DFT results

| crystal | symmetry | system | theory | V/N [Å³ per atom] |
|---|---|---|---|---|
| Bi3NbO3 | P21 | no spin | r2SCAN+rVV10 | 21.8 |
| OsCuO$_{3}$ | I4$_{1}$22, No. 98 | - | r2SCAN+U | 12.8 |
| AlZn$_{3}$As$_{3}$ | C2/m, No. 12 | - | r2SCAN+rVV10 | 20.9 |
| YbSiBr$_{6}$ | P-3, No. 147 | - | r2SCAN+rVV10 | 35.8 |